Computed values

Al5As4Sb (Cm), neutral As vacancy (site 4 of 4), 50-atom cell, from the pure elements / r²SCAN / formation energy: 4.45 eV
PtSTe (P21/m), neutral S-on-Pt antisite, 24-atom cell, from the pure elements / PET-OMAD-S (machine-learned potential) / formation energy: 1.78 eV